First-principles data

the reaction CH3F* → CH3* + F* on Cu(111) | RPBE//rev-vdW-DF2 (remark: not checked against measurements) | reaction energy (each species adsorbed separately): 0.17 eV
W(110) (clean surface), reaction MoCl5 → MoCl4* + Cl* at a full inhibitor layer of tris(dimethylamino)(methyl)silane (bound by SiMe(NMe2)3 → SiC5H15N2* + C2H6N*; 1.3 per nm²), less one molecule per cell,, 1.48 nm² periodic slab model | r²SCAN+rVV10 (remark: not checked against measurements; other bonds change too) | reaction energy (from the separated reactants to the adsorbed products): -7.21 eV
hydroxylated β-Ga2O3(010), with 5.8 terminal OH and 5.8 bridging OH per nm², reaction O-H* + Zr(NMe2)4 → O-Zr(NMe2)3* + HNMe2 (first ligand exchange), 1.37 nm² cell | ωB97M-V//r²SCAN+rVV10 (remark: not checked against measurements; other bonds change too) | reaction energy (from the separated reactants to the separated products): -1.82 eV | reaction energy (from the separated reactants to the adsorbed products, before desorption): -2.82 eV | desorption energy of the gaseous product: 1.00 eV
splitting of CCHCHCHC* into CHCHC* and CHC* on the TaSi2(10-12) surface with silicon as the outermost layer | RPBE//rev-vdW-DF2 (remark: not checked against measurements; the surface itself rearranges) | reaction energy (each species adsorbed separately): -0.63 eV
C2H2* dissociation to 2 CH* on the Al termination of Al3Ti(110) | r²SCAN+rVV10//rev-vdW-DF2 (remark: not checked against measurements) | reaction energy (each species adsorbed separately): 0.13 eV
reaction ScCl3* + AlH2* → AlH2Cl* + ScCl2* on the Al/Sc-terminated Al3Sc(111) surface | rev-vdW-DF2 (remark: this method puts whole depositions too far uphill) | reaction energy (each species adsorbed separately): 0.98 eV
splitting of AlH(CH3)2F* into AlH(CH3)F* and CH3* on the Al3Ta(110) surface with aluminum as the outermost layer | optB88-vdW//rev-vdW-DF2 (remark: this method puts whole depositions too far uphill) | reaction energy (each species adsorbed separately): -0.05 eV
amorphous Si52N56H16 (a model of Si-rich SiN:H at 13 at.% H concentration), reaction Si-H + HF → Si-F + H2 of one molecule with one Si-H bond, at one 1.49 Å bond picked for a low transition state, with the attacked Si bonded to 1 H, 2 N and 1 Si, and the leaving H to 1 Si | rev-vdW-DF2 on r²SCAN+rVV10 geometries (remark: the same calculation in r2SCAN+rVV10 missed its lab check on reaction energies; the glass is a bond-switching model) | reaction energy (from the free gas and the empty glass, with the by-product removed to the gas, negative if favourable): -1.40 eV
surface reaction CH2CH_ads → CH2C_ads + H_ads on single-crystal Ru(10-11) | r²SCAN+rVV10//rev-vdW-DF2 (remark: not checked against measurements) | reaction energy (each species adsorbed separately): -0.71 eV
surface reaction CH3CHOH_ads → CH3CHO_ads + H_ads on single-crystal Rh(111) | RPBE//rev-vdW-DF2 (remark: not checked against measurements) | reaction energy (each species adsorbed separately): -0.12 eV
the reaction SiN(CH3)2* → N(CH3)2* + Si* on Co/Si-terminated CoSi(100) | rev-vdW-DF2 (remark: not checked against measurements) | reaction energy (each species adsorbed separately): -0.20 eV
surface reaction CH2CH* + O* ⟶ CH2C* + OH* on the Mo(321) slab | rev-vdW-DF2 (remark: not checked against measurements) | reaction energy (each species adsorbed separately): 0.26 eV
the reaction Al(N(CH3)2)2(Cp)* → Al(N(CH3)2)2* + (Cp)* on Al/Ni-terminated NiAl(110) | RPBE//rev-vdW-DF2 (remark: this method puts whole depositions too far uphill) | reaction energy (each species adsorbed separately): 0.00 eV
surface reaction SiBr3N(CH3)2(ads) → SiBr2N(CH3)2(ads) + Br(ads) on C49-TiSi2(021) with Si termination (lattice parameters a < c < b) | RPBE//rev-vdW-DF2 (remark: not checked against measurements) | reaction energy (each species adsorbed separately): -0.75 eV
surface reaction CH3C(CH2)NC* + O* ⟶ CH3C(CH)NC* + OH* on the Ni(111) slab | optB88-vdW//rev-vdW-DF2 (remark: not checked against measurements) | reaction energy (each species adsorbed separately): 0.15 eV
amorphous HfO2 surface with an OH density of 6.7 nm⁻², reaction nPrCOOH → C4H7O2* + H* (by O-H scission; nPrCOOH = butanoic acid), 1.19 nm² periodic slab model | optB88-vdW//r²SCAN+rVV10 (remark: not checked against measurements; one patch of a glass that a learned potential made; other bonds change too) | reaction energy (from the separated reactants to the adsorbed products): -1.63 eV